1. HfPt₄In (space group P2₁/m, monoclinic), Co incorporated on the Pt sublattice (Co_Pt) (next to 3 Hf, 1 In and 8 Pt), 1-in-16 replacement: r²SCAN substitution energy 1.04 eV
2. Mg₂GeSiN₄ (space group Pmn2₁, orthorhombic), Fe incorporated on the Si sublattice (Fe_Si), 1-in-4 replacement: LDA (remark: doubtful: it includes the strain energy of another functional's geometry) substitution energy 4.93 eV
3. Y₂Pd₉Te (space group P4/mmm, tetragonal), Zr incorporated on the Y sublattice (Zr_Y), 1-in-4 replacement: r²SCAN substitution energy 0.09 eV
4. AgCuTl2Cl6 (space group I4/mmm), Ga substituting for Tl, 1 in 8: PET-OMAD-S (machine-learned potential) (remark: doubtful: the cell's symmetry or starting geometry may have kept it from a lower structure) substitution energy 0.96 eV
5. Ti₃MoRuCo (space group P4mm, tetragonal), Nb incorporated on the Mo sublattice (Nb_Mo), 1-in-4 replacement: PET-OMat-S (machine-learned potential) substitution energy 0.47 eV
6. HgZn7S7Te (space group Pm), In substituting for Zn (site 7 of 7), 1 in 14: r²SCAN substitution energy 1.81 eV
7. antiferrodistortive strontium titanium oxide, H incorporated on the O sublattice (H_O) (6-fold site), 1-in-24 replacement: r2SCAN+D3(BJ) (remark: doubtful: it includes the strain energy of another functional's geometry) substitution energy 4.41 eV
8. phi-AgIn₂ (space group I4/mcm, tetragonal), Ni incorporated on the In sublattice (Ni_In), 1-in-16 replacement: LDA (remark: doubtful: it includes the strain energy of another functional's geometry) substitution energy 0.87 eV
9. 6R-tantalum(IV) sulfide, Au incorporated on the Ta sublattice (Au_Ta) (site 1 of 2), 1-in-8 replacement: HSE06 (remark: doubtful: it includes the strain energy of another functional's geometry) substitution energy 4.91 eV
10. SrNiCuZn (space group R3m, rhombohedral), Al incorporated on the Zn sublattice (Al_Zn), 1-in-8 replacement: MACE-MPA-0 (machine-learned potential) substitution energy -0.49 eV
11. Cu₂HgSiSTe₃ (space group Cm, monoclinic), Bi incorporated on the Hg sublattice (Bi_Hg), 1-in-4 replacement: r2SCAN+SOC (remark: doubtful: it includes the strain energy of another functional's geometry) substitution energy 1.04 eV
12. BaCu₂Al₃ (space group Cmcm, orthorhombic), Ni incorporated on the Cu sublattice (Ni_Cu), 1-in-8 replacement: PBEsol substitution energy -0.57 eV
13. TiRh₅ (space group Cmmm, orthorhombic), Mn incorporated on the Ti sublattice (Mn_Ti), 1-in-6 replacement: r2SCAN+rVV10 substitution energy 1.76 eV
14. ramsdellite-type titania, As incorporated on the O sublattice (As_O) (site 1 of 2), 1-in-16 replacement: LDA (remark: doubtful: it includes the strain energy of another functional's geometry) substitution energy 7.21 eV
15. LuCo₃B₂ (space group P6/mmm, hexagonal), Y incorporated on the Lu sublattice (Y_Lu), 1-in-6 replacement: PBEsol substitution energy 0.22 eV
16. Cs₂AgInCl₆ (caesium silver indium chloride) (space group I4/mmm, tetragonal), Te incorporated on the Cl sublattice (Te_Cl), 1-in-18 replacement: PBEsol substitution energy 3.06 eV
17. Sc₂AuAl₃ (space group R3̄m, rhombohedral), Ag incorporated on the Au sublattice (Ag_Au), 1-in-8 replacement: PET-OMat-S (machine-learned potential) substitution energy 0.98 eV
18. Sc₂Te₃ (scandium sesquitelluride) (space group P1̄, triclinic), As incorporated on the Te sublattice (As_Te) (4-fold site), 1-in-18 replacement: LDA (remark: doubtful: it includes the strain energy of another functional's geometry) substitution energy 1.10 eV
19. Zr3AlC2 MAX phase (space group P63/mmc), Mo substituting for Al, 1 in 6: PET-OMat-S (machine-learned potential) substitution energy 2.13 eV
20. Ni₃Au₄ (space group I4/mmm, tetragonal), Pd incorporated on the Au sublattice (Pd_Au) (13-fold site), 1-in-20 replacement: PET-OMat-S (machine-learned potential) substitution energy -0.20 eV
21. MoFe₄Pt (space group F4̄3m, cubic), Pb incorporated on the Mo sublattice (Pb_Mo), 1-in-4 replacement: r2SCAN+rVV10 (remark: doubtful) substitution energy 1.19 eV
22. V₃Co₂Ga₂ (space group R3̄m, rhombohedral), Ta incorporated on the vanadium sublattice (Ta_V) (next to 4 Co, 6 Ga and 4 V), 1-in-12 replacement: r²SCAN (remark: doubtful) substitution energy 0.83 eV
23. NiCu₂In (space group P4/mmm, tetragonal), Cd incorporated on the In sublattice (Cd_In), 1-in-8 replacement: r²SCAN substitution energy 0.34 eV
24. Hf₃Ge₃N₈ (space group C2, monoclinic), Ga incorporated on the Ge sublattice (Ga_Ge) (site 1 of 2), 1-in-6 replacement: AM05 (remark: doubtful: it includes the strain energy of another functional's geometry) substitution energy 0.57 eV
25. HfFePd6 (space group P63/mmc), Au substituting for Pd (site 2 of 2), 1 in 24: r²SCAN substitution energy 0.28 eV
26. HfRhAl (space group Pnma, orthorhombic), Sn incorporated on the Al sublattice (Sn_Al), 1-in-8 replacement: HSE06 substitution energy 0.74 eV
27. ordered Ga₀.₇₅Al₀.₂₅As (space group P3m1, trigonal), Si incorporated on the As sublattice (Si_As) (site 1 of 4), 1-in-16 replacement: PET-OMat-S+D3(BJ) (machine-learned potential) substitution energy 1.04 eV
28. RbTlBr₃ (space group R3̄, rhombohedral), Hg incorporated on the Tl sublattice (Hg_Tl) (site 1 of 2), 1-in-6 replacement: LDA (remark: doubtful: it includes the strain energy of another functional's geometry) substitution energy 0.29 eV
29. ordered SnS₀.₈Se₁.₂ (space group P3m1, trigonal), Sb incorporated on the Sn sublattice (Sb_Sn) (site 4 of 5), 1-in-15 replacement: r2SCAN+rVV10 substitution energy 1.01 eV
30. TiPd9Al2 (space group P4/mmm), Li substituting for Pd (site 3 of 4), 1 in 36: HSE06 substitution energy -0.56 eV
31. Pd₁₂AgSn₃ (space group P4/mmm, tetragonal), Pb incorporated on the Sn sublattice (Pb_Sn) (site 1 of 2), 1-in-6 replacement: PET-OMat-S (machine-learned potential) substitution energy 0.94 eV
32. V₇Rh (space group Im3̄m, cubic), Au incorporated on the Rh sublattice (Au_Rh), 1-in-4 replacement: TM (remark: doubtful: it includes the strain energy of another functional's geometry) substitution energy 1.19 eV